First-principles data

## Th<sub>2</sub>MnN<sub>4</sub> [I4/mmm]
r²SCAN shifted to the HSE06 gap results
calculated excess of the optical onset over the energy gap: 0.38 eV
photon energy at which the direct absorption coefficient reaches 10 μm⁻¹: 1.34 eV
absorption coefficient at 589 nm from direct transitions: 21 per μm
photovoltaic efficiency limit of a 0.5 μm film from direct optical transitions: 13.2 %

## SnMnLaSrO<sub>6</sub> [P1]
r²SCAN+U shifted to the HSE06 gap results
calculated excess of the optical onset over the energy gap: 0.46 eV
photon energy at which the direct absorption coefficient reaches 10 μm⁻¹: 2.90 eV
absorption coefficient at 589 nm from direct transitions: 0.00 per μm
photovoltaic efficiency limit of a 0.5 μm film from direct optical transitions: 7.2 %

## Pu<sub>3</sub>ZnTl<sub>2</sub>O<sub>12</sub> [C2/m]
r²SCAN shifted to the HSE06 gap results
calculated excess of the optical onset over the energy gap: 0.03 eV
photon energy at which the direct absorption coefficient reaches 10 μm⁻¹: 2.61 eV
absorption coefficient at 589 nm from direct transitions: 0.00 per μm
photovoltaic efficiency limit of a 0.5 μm film from direct optical transitions: 10.4 %

## Ag<sub>2</sub>BaSiSe<sub>2</sub>S<sub>2</sub> [C2]
r²SCAN+rVV10 shifted to the HSE06 gap results
calculated excess of the optical onset over the energy gap: 1.25 eV
photon energy at which the direct absorption coefficient reaches 10 μm⁻¹: 3.39 eV
absorption coefficient at 589 nm from direct transitions: 0.00 per μm
photovoltaic efficiency limit of a 0.5 μm film from direct optical transitions: 3.7 %